Computed values

| crystal | case | method | remark | Voronoi spin population of the atom [electrons] |
|---|---|---|---|---|
| monoclinic hafnia | N_O-Li_i, charge +1, spin 1/2, on the O site with 3 Hf at a mean 2.08 Å, about C1 symmetry, nucleus: Hf with 6 O at 2.05 to 2.24 Å and 1 N at 2.14 Å, 2.14 Å from the atom with the most spin | PBEsol on HSE06 geometries | this charge is never the stable one | 0.005 |